DFT results

otherwise hydrogen-terminated Si(110) surface, band of the bend of SiH bonded to Ge and two Si (2 modes per cell) beside the reacting site before the step SiH2Cl2(g) → SiH2Cl* + Cl* (at two bonded surface atoms (bare Ge and bare Ge)), cell covering 1.3 square nanometres by r2SCAN+rVV10 => harmonic vibrational frequency of the band's lowest mode 609 1/cm, highest harmonic frequency in the band 642 1/cm
(101) surface of α-cristobalite SiO2 with 4.9 Q³ silanols/nm², band of the antisymmetric N-C stretch of CH3 bonded to N (3 modes per cell) at the reacting site after the step B-O-H* + Hf(NMe2)4 → B-O-Hf(NMe2)3* + HNMe2 (earlier: BCl3 binds at O-H and loses Cl as HCl, then H2O replaces the grafted group's Cl with OH, releasing HCl (twice)), cell covering 1.6 square nanometres by r2SCAN+rVV10 (remark: such values missed their lab check in r2SCAN+rVV10; the product may have lower forms) => harmonic vibrational frequency of the band's lowest mode 1156 1/cm, highest harmonic frequency in the band 1168 1/cm